DFT results

| compound | symmetry | case | functional | remark | calculated smallest direct gap [eV] |
|---|---|---|---|---|---|
| BeHgS2 | Pna2_1 | - | HSE06 hybrid DFT | - | 2.613 |
| SbSeO | C2 | - | rVV10 | - | 0.977 |
| Cs3K2AuAs2 | - | thin film exposing the (11-20) face, slab thickness of about 9 Å, surface indexed in the ordered cell | HISS+SOC | - | 0.697 |
| Sn2Si5C | Cm | (010) surface, t_film = 7.7 Å | HSE06 hybrid DFT | doubtful | 0.520 |
| Sr2Ag2PBi | P3m1 | (11-20) surface, t_film = 6.9 Å | HSE06 hybrid DFT | - | 1.552 |
| AgHg2BSe4 | I-4 | (100) surface, t_film = 14.4 Å | HSE06 hybrid DFT | - | 1.119 |
| FrRb4H5 | Immm | - | HSE06 hybrid DFT | - | 3.519 |
| Sc2Ga3AlN6 | C2/m | - | r2SCAN meta-GGA | - | 2.197 |